First-principles data

| compound | symmetry | system | method | remark | result |
|---|---|---|---|---|---|
| orthorhombic BiInSb₂Te₆ | Imm2 | +1.2% [001]/[010] shear strain | DFT-r2SCAN | - | density of states N(E) averaged over approximately E_F ± 0.2 eV 0.440 states/eV per atom; strain energy per atom 0.002 meV/atom; σ_shear 0.020 GPa |
| tetragonal Zr₃In₂Ga | P4/mmm | uniaxially strained by -2.25% along [100] | DFT-r2SCAN | - | density of states N(E) averaged over approximately E_F ± 0.2 eV 0.640 states/eV per atom; strain energy per atom 5.251 meV/atom; longitudinal stress in uniaxial tension (+) or compression (−) -3.376 GPa |
| Hf2Ti2MoIr3 | I-4m2 | +1% biaxial strain in the (001) plane | LAK | doubtful: the average over energy may be far from the value at the Fermi level itself, and can even change the other way | density of states N(E) averaged over approximately E_F ± 0.2 eV 0.402 states/eV per atom |
| orthorhombic Sr₂Os₄GeP₃ | Amm2 | keeping the Sr₂Fe₄GeP₃ lattice | DFT-r2SCAN | - | density of states N(E) averaged over approximately E_F ± 0.2 eV 0.392 states/eV per atom |
| tetragonal Zr₂MnIr₂NiAl₂ | P-4m2 | - | HSE03 | - | density of states N(E) averaged over approximately E_F ± 0.2 eV 0.302 states/eV per atom |
| ZrSnSe2Te2 | P-3m1 | - | DFT (LDA) | - | density of states N(E) averaged over approximately E_F ± 0.2 eV 0.315 states/eV per atom |
| orthorhombic FeMnNi₃ | Cmcm | 2.5 GPa | DFT-r2SCAN | - | density of states N(E) averaged over approximately E_F ± 0.2 eV 0.496 states/eV per atom; spin polarisation near the Fermi level -41.82 %; largest local magnetic moment (spin contribution) 3.708 μB |
| orthorhombic WZrS₄ | Cmm2 | - | r2SCAN+D3(BJ) | - | density of states N(E) averaged over approximately E_F ± 0.2 eV 0.475 states/eV per atom |